Computed values

At the PBEsol level, Cl at the Ir(111)/3C-SiC(111) coincidence interface with Si-terminated SiC (area per solute 0.77 nm², supercell with 4:3 surface cells, rotation angle 30°, in-plane strains in SiC of 1.9% and 1.9%) (remark: the same calculation in r2SCAN missed its lab check; an idealized interface, with no sites tried inside the SiC; the conductor would break within itself first) shows a Rice-Wang change in cleavage work per impurity atom (negative when embrittling), impurity left on the Ir side of the cleaved interface of -4.29 eV.
According to PBEsol, interstitial O at the metastable form of the coincidence interface of Si-terminated NiSi2(111) with O-terminated α-quartz SiO2(0001) (area per solute 0.88 nm², supercell with 7:4 surface cells, rotation angle 19.1°, in-plane strains in SiO2 of 2.4% and 2.4%) (remark: the same calculation in r2SCAN missed its lab check; an idealized interface, with no sites tried inside the SiO2; the partner has distorted; the clean interface may be only metastable; the conductor would break within itself first; the fracture surfaces are metastable; the bare oxygen-rich face may have a lower form) has a ΔW_sep per solute atom (Rice-Wang), solute on the NiSi2 fracture surface, negative for embrittlement of 0.15 eV.
At the PBEsol level, H interstitial at the (101) twin boundary in MnP-type NiSi (1 solute atom per 1.01 nm²) (remark: not checked against measurements; the fracture surfaces are metastable) shows a ΔW_sep per solute atom (Rice-Wang), solute at the most stable site of either fracture surface, negative for embrittlement of -0.60 eV.
According to RPBE, Mg solute at the Σ3 (112)[1-10] STGB in fcc Cu (1 solute atom per 0.63 nm²) (remark: only its sign in r2SCAN was checked against measurements) has a ΔW_sep per solute atom (Rice-Wang), solute at the most stable site of either fracture surface, negative for embrittlement of -0.15 eV.
At the r²SCAN level, Sb substituting for Si at the (131) twin boundary in C54 TiSi2 (one solute atom per 0.73 nm², with a the shortest axis and c the longest) (remark: not checked against measurements) shows a ΔW_sep per solute atom (Rice-Wang), solute at the most stable site of either fracture surface, negative for embrittlement of -1.74 eV, a change in work of separation per area, solute in the most favourable surface site on either side of the fracture of -0.38 J m⁻² and a surface binding energy of the solute with respect to a substitutional site in bulk TiSi2, most stable site on either fracture surface, negative for binding of -1.73 eV.
According to RPBE, S substituting for Si at the metastable form of the coincidence interface of C54 TiSi2(001) with N-terminated wurtzite AlN(000-1) (interfacial area of 0.79 nm² per solute, 4:9 surface-cell matching, rotated 0.1°, strains of 2.5% and 1.9% applied to AlN, a the shortest and c the longest lattice axis) (remark: the same calculation in r2SCAN missed its lab check; an idealized interface, with no sites tried inside the AlN; the clean interface may be only metastable; the conductor would break within itself first) has a ΔW_sep per solute atom (Rice-Wang), solute on the TiSi2 fracture surface, negative for embrittlement of -1.60 eV.
According to RPBE, zirconium atom replacing aluminum at the Σ3 [1-10](112) symmetric tilt grain boundary in NiAl of CsCl type (1 solute atom per 0.80 nm²) (remark: not checked against measurements) has a ΔW_sep per solute atom (Rice-Wang), solute at the most stable site of either fracture surface, negative for embrittlement of -0.51 eV.
According to RPBE, Al(Mg) Σ11 (113)/[1-10] symmetric tilt grain boundary, fcc Al host with Mg at the boundary (1 solute atom per 0.93 nm²) (remark: only its sign in r2SCAN was checked against measurements) has a ΔW_sep per solute atom (Rice-Wang), solute at the most stable site of either fracture surface, negative for embrittlement of -0.17 eV.
According to RPBE, hydrogen at the coincidence-site-lattice interface between copper (111) and tantalum-terminated rock-salt TaN(111) (area per solute 0.72 nm², supercell with 13:9 surface cells, rotation angle 13.9°, in-plane strains in TaN of -2.3% and -2.3%) (remark: the same calculation in r2SCAN missed its lab check; an idealized interface, with no sites tried inside the TaN; the partner has distorted; the conductor would break within itself first) has a Rice-Wang change in cleavage work per impurity atom (negative when embrittling), impurity left on the Cu side of the cleaved interface of -0.08 eV.
According to RPBE, copper atom in place of aluminum at the Σ5 [001](210) symmetric tilt grain boundary in L12 Al3Sc (1 solute atom per 1.12 nm²) (remark: not checked against measurements) has a Rice-Wang change in work of separation per solute atom, solute left in its as-cleaved position (negative if embrittling) of 0.71 eV.
According to RPBE, bcc Mo Σ5 (310)[001] symmetrical tilt grain boundary with Ge impurity (1 solute atom per 0.78 nm²) (remark: only its sign in r2SCAN was checked against measurements) has a ΔW_sep per solute atom (Rice-Wang), solute at the most stable site of either fracture surface, negative for embrittlement of -1.52 eV.
According to PBEsol, Sb substituting for Si at the Σ5 (210)[001] symmetric tilt grain boundary in fluorite NiSi2 (one solute atom per 1.30 nm²) (remark: not checked against measurements; the cut leaves faces that lie above the crystal's plain ones) has a Rice-Wang change in work of separation per solute atom, solute left in its as-cleaved position (negative if embrittling) of -0.93 eV.
At the RPBE level, Ag at the coincidence-site interface formed by Cu(111) and 3C-SiC(-1-1-1) with C termination (area per solute 0.72 nm², supercell with 13:9 surface cells, rotation angle 13.9°, in-plane strains in SiC of -1.4% and -1.4%) (remark: the same calculation in r2SCAN missed its lab check; an idealized interface, with no sites tried inside the SiC) shows a Rice-Wang change in cleavage work per impurity atom (negative when embrittling), impurity left on the Cu side of the cleaved interface of -0.42 eV.
At the r²SCAN level, O solute at the Σ3 (112)[1-10] STGB in fcc Rh (1 solute atom per 0.71 nm²) (remark: only its sign was checked against measurements) shows a ΔW_sep per solute atom (Rice-Wang), solute at the most stable site of either fracture surface, negative for embrittlement of -2.35 eV and a change in work of separation per area, solute in the most favourable surface site on either side of the fracture of -0.53 J m⁻².
According to RPBE, S replacing Al at the Σ5 (310) symmetric tilt boundary about [001] in the θ phase CuAl2 (1 solute atom per 0.91 nm²) (remark: not checked against measurements) has a Rice-Wang change in work of separation per solute atom, solute left in its as-cleaved position (negative if embrittling) of -0.67 eV.
According to PBEsol, S substituting for Co at the coincidence interface of Si-terminated CoSi2(111) with Ti(0001) (areal solute density 1/0.86 nm⁻², commensurate 7:12 surface cells, θ = 10.9°, ε(Ti) = -2.2%, -2.2%) (remark: the same calculation in r2SCAN missed its lab check; an idealized interface, with no sites tried inside the Ti; the partner has distorted; the fracture surfaces are metastable; a lower, rearranged form isn't counted; the interface was relaxed in a higher electronic state; the conductor would break within itself first) has a ΔW_sep per solute atom (Rice-Wang), solute on the CoSi2 fracture surface, negative for embrittlement of -1.90 eV.
According to r²SCAN, an atom of phosphorus in place of silicon at the coincidence boundary between the Si-terminated (111) face of CoSi2 and (0001)-oriented β-Si3N4 (area per solute 0.49 nm², supercell with 4:1 surface cells, rotation angle 0°, in-plane strains in Si3N4 of -1.2% and -1.2%) (remark: this method missed its lab check; an idealized interface, with no sites tried inside the Si3N4; the fracture surfaces are metastable) has a ΔW_sep per solute atom (Rice-Wang), solute on the CoSi2 fracture surface, negative for embrittlement of -0.92 eV and a change in work of separation per unit area, solute on the CoSi2 fracture surface of -0.30 J m⁻².
According to PBEsol, Mn at the coincidence-site interface formed by Ru(0001) and 3C-SiC(111) with Si termination (area per solute 0.76 nm², supercell with 4:3 surface cells, rotation angle 30°, in-plane strains in SiC of 1.4% and 1.4%) (remark: the same calculation in r2SCAN missed its lab check; an idealized interface, with no sites tried inside the SiC; includes a transfer of charge that parted faces wouldn't have) has a ΔW_sep per solute atom (Rice-Wang), solute on the SiC fracture surface, negative for embrittlement of 0.32 eV.
At the RPBE level, interfacial Cu in the Mo(110)/N-TiN(111) coincidence interface (N-terminated TiN) (area per solute 0.98 nm², supercell with 14:13 surface cells, rotation angle 0.8°, in-plane strains in TiN of 0.2% and -2.7%) (remark: the same calculation in r2SCAN missed its lab check; an idealized interface, with no sites tried inside the TiN; the fracture surfaces are metastable) shows a ΔW_sep per solute atom (Rice-Wang), solute on the TiN fracture surface, negative for embrittlement of -0.79 eV.
At the PBEsol level, Ni solute atom in the Σ9 (221)/[1-10] symmetric tilt GB of face-centred cubic Ag (1 solute atom per 0.76 nm²) (remark: only its sign in r2SCAN was checked against measurements) shows a ΔW_sep per solute atom (Rice-Wang), solute at the most stable site of either fracture surface, negative for embrittlement of 0.07 eV.
According to PBEsol, Si at the Rh/TiN coincidence phase boundary with (111) planes facing each other and Ti-terminated TiN (area per solute 1.00 nm², supercell with 16:13 surface cells, rotation angle 13.9°, in-plane strains in TiN of -0.4% and -0.4%) (remark: the same calculation in r2SCAN missed its lab check; an idealized interface, with no sites tried inside the TiN; the conductor would break within itself first) has a ΔW_sep per solute atom (Rice-Wang), solute on the TiN fracture surface, negative for embrittlement of 1.05 eV.
According to RPBE, substitutional B on Si sites at the (103)[010] symmetric tilt grain boundary of C11b-MoSi2 (1 solute atom per 0.99 nm²) (remark: not checked against measurements) has a ΔW_sep per solute atom (Rice-Wang), solute at the most stable site of either fracture surface, negative for embrittlement of -0.13 eV.
According to RPBE, S substituting for Al at the coincidence interface of NiAl(110) with bcc Ta(110) (one solute atom per 0.70 nm², matched at 2:3 surface cells, rotated by 0°, Ta strained by 0.1% and 0.1%) (remark: the same calculation in r2SCAN missed its lab check; an idealized interface, with no sites tried inside the Ta; the conductor would break within itself first) has a ΔW_sep per solute atom (Rice-Wang), solute on the NiAl fracture surface, negative for embrittlement of -0.60 eV.
According to RPBE, interstitial H at the Σ7 (321)[-111] symmetric tilt grain boundary in CsCl-type RuAl (one solute atom per 1.00 nm²) (remark: not checked against measurements) has a Rice-Wang change in work of separation per solute atom, solute left in its as-cleaved position (negative if embrittling) of -0.61 eV.